First-principles data

Sc2WBiO8(010) (No. 65) (3.4 Å film) was studied in r2SCAN, where its mean nearest-neighbour distance equals 1.993 angstrom, its slab thickness between the outermost nuclei equals 2.570 angstrom and its closest atom–atom distance equals 1.894 angstrom.

Within r2SCAN, ZrTaCSn(11-20) (No. 164) (8.2 Å film) is found to have a mean nearest-neighbour distance of 2.353 angstrom, a slab thickness between the outermost nuclei of 6.834 angstrom and a closest atom–atom distance of 2.086 angstrom.

A film with its surfaces parallel to the (110) planes of MnFeAl2 (about 8 Å thick, with V for the outermost Al) was studied in PBEsol (remark: doubtful), where its mean nearest-neighbour distance equals 2.389 angstrom, its z_max − z_min of the atomic positions equals 6.226 angstrom and its minimum distance d_min from a substitution site to any atom in the rest of the slab equals 2.281 angstrom.

ScZrSe(100) (No. 129) (11.3 Å film) was studied in r2SCAN, where its mean nearest-neighbour distance equals 2.717 angstrom, its slab thickness between the outermost nuclei equals 9.824 angstrom and its closest atom–atom distance equals 2.630 angstrom.

Pb2Sn2HgS5(010) (No. 8) (8.3 Å film) was studied in HSE06, where its mean nearest-neighbour distance equals 2.555 angstrom, its slab thickness between the outermost nuclei equals 7.286 angstrom and its closest atom–atom distance equals 2.354 angstrom.

Within r2SCAN, BaAuGe2(001) (No. 63) (4.5 Å film) is found to have a mean nearest-neighbour distance of 2.711 angstrom, a slab thickness between the outermost nuclei of 2.742 angstrom and a closest atom–atom distance of 2.349 angstrom.

The (10-10) surface of Au2In6Sn (P-3m1) (8.0 Å film) was studied in r2SCAN, where its mean nearest-neighbour distance equals 2.821 angstrom, its slab thickness between the outermost nuclei equals 6.546 angstrom and its closest atom–atom distance equals 2.684 angstrom.

Within r2SCAN, the (110) surface of Sn4BiTe5 (I4/m) (14.1 Å film) is found to have a mean nearest-neighbour distance of 3.014 angstrom, a slab thickness between the outermost nuclei of 12.62 angstrom and a closest atom–atom distance of 2.942 angstrom.

MgLa2Zn(110) (No. 225) (13.4 Å film) was studied in r2SCAN, where its mean nearest-neighbour distance equals 3.227 angstrom, its slab thickness between the outermost nuclei equals 11.33 angstrom and its closest atom–atom distance equals 3.113 angstrom.

Au2SiTe4(101) (No. 121) (5.2 Å film) was studied in r2SCAN, where its mean nearest-neighbour distance equals 2.562 angstrom, its slab thickness between the outermost nuclei equals 4.072 angstrom and its closest atom–atom distance equals 2.491 angstrom.

A nanosheet of AgP2BiSe6 (No. 148) (2 layers) was studied in r2SCAN+D3(BJ), where its mean nearest-neighbour distance equals 2.325 angstrom, its z_max − z_min of the atomic positions equals 10.31 angstrom and its average layer spacing d_avg equals 6.754 angstrom.

TiAlNb2C4(010) (No. 12) (7.7 Å film) was studied in r2SCAN, where its mean nearest-neighbour distance equals 2.092 angstrom, its slab thickness between the outermost nuclei equals 6.255 angstrom and its closest atom–atom distance equals 2.022 angstrom.

The (100) surface of MnFe7 (I4/mmm) (5.9 Å film) was studied in PBEsol (remark: doubtful), where its mean nearest-neighbour distance equals 2.389 angstrom, its slab thickness between the outermost nuclei equals 3.954 angstrom and its closest atom–atom distance equals 2.380 angstrom.

Within PBEsol, the (11-20) surface of TlMnAsI6 (P312) (7.3 Å film) is found to have a mean nearest-neighbour distance of 2.708 angstrom, a slab thickness between the outermost nuclei of 8.603 angstrom and a closest atom–atom distance of 2.581 angstrom.

Within r2SCAN, cubic TiAl3(111) (9.1 Å film) is found to have a mean nearest-neighbour distance of 2.726 angstrom, a slab thickness between the outermost nuclei of 7.198 angstrom and a closest atom–atom distance of 2.676 angstrom.

CaMgLa2(110) (No. 123) (8.5 Å film) was studied in r2SCAN, where its mean nearest-neighbour distance equals 3.401 angstrom, its slab thickness between the outermost nuclei equals 5.922 angstrom and its closest atom–atom distance equals 3.206 angstrom.

Within r2SCAN, the (010) surface of WSi3C4 (Cm) (7.7 Å film) is found to have a mean nearest-neighbour distance of 1.861 angstrom, a slab thickness between the outermost nuclei of 6.193 angstrom and a closest atom–atom distance of 1.780 angstrom.

Within r2SCAN, Y2Pd4Sn(10-11) (No. 166) (11.6 Å film) is found to have a mean nearest-neighbour distance of 2.727 angstrom, a slab thickness between the outermost nuclei of 9.582 angstrom and a closest atom–atom distance of 2.667 angstrom.

The (010) surface of Pd3Ge (Pnma) (7.8 Å film) was studied in r2SCAN, where its mean nearest-neighbour distance equals 2.399 angstrom, its slab thickness between the outermost nuclei equals 6.721 angstrom and its closest atom–atom distance equals 2.379 angstrom.

VIrCuGa(110) (No. 216) (6.3 Å film) was studied in PBEsol, where its mean nearest-neighbour distance equals 2.483 angstrom, its slab thickness between the outermost nuclei equals 4.631 angstrom and its closest atom–atom distance equals 2.439 angstrom.

Within r2SCAN, Zr10Ga6N(11-20) (No. 162) (8.1 Å film) is found to have a mean nearest-neighbour distance of 2.560 angstrom, a slab thickness between the outermost nuclei of 7.120 angstrom and a closest atom–atom distance of 2.224 angstrom.

Within PBEsol, a film with its surfaces parallel to the (10-10) planes of YRhZn (about 12 Å thick (on the ordered crystal's own axes), with Ir for the outermost Rh) is found to have a mean nearest-neighbour distance of 2.660 angstrom, a z_max − z_min of the atomic positions of 10.81 angstrom and a minimum distance d_min from a substitution site to any atom in the rest of the slab of 2.619 angstrom.

Within r2SCAN, the (100) surface of TiMoCu (P4/nmm) (7.8 Å film) is found to have a mean nearest-neighbour distance of 2.567 angstrom, a slab thickness between the outermost nuclei of 6.108 angstrom and a closest atom–atom distance of 2.473 angstrom.

A film with its surfaces parallel to the (110) planes of Ca5Zn4Ge (about 10 Å thick (on the ordered crystal's own axes), with Li for the outermost Ca) was studied in PBEsol, where its mean nearest-neighbour distance equals 2.777 angstrom, its z_max − z_min of the atomic positions equals 7.342 angstrom and its minimum distance d_min from a substitution site to any atom in the rest of the slab equals 2.647 angstrom.